r2SCAN+rVV10 predicts that NH2 adsorbed on bare β-Ga2O3(010) (coverage 0.73 per nm², intact) (remark: not checked against measurements; the gap nearly closes, so it's sensitive to the cell and method; the surface is metastable, as it has a lower form) has an Ead (negative values indicate attraction to the surface) of -3.02 eV. r2SCAN+rVV10//rev-vdW-DF2 predicts that Cl atom adsorbed on the Si-terminated TaSi2(10-12) surface (remark: the same calculation in rev-vdW-DF2 missed its lab check) has an adsorption energy, with more negative values meaning stronger binding of -3.72 eV and a ΔE_form (ref. HCl(g) and H2(g)) of -1.45 eV. rev-vdW-DF2//r2SCAN+rVV10 predicts that Pt(MeCp)Me3 adsorbed on bare bixbyite In2O3(111) (coverage 0.56 × 10¹⁴ cm⁻², molecular state) (remark: not checked against measurements) has an Ead (negative values indicate attraction to the surface) of -0.99 eV. ωB97M-V//r2SCAN+rVV10 predicts that dicobalt hexacarbonyl tert-butylacetylene adsorbed on hydroxylated bixbyite Y2O3(111), with 3.1 bridging OH per nm² (coverage 0.52 × 10¹⁴ cm⁻², molecular state) (remark: not checked against measurements) has an Ead (negative values indicate attraction to the surface) of -1.63 eV.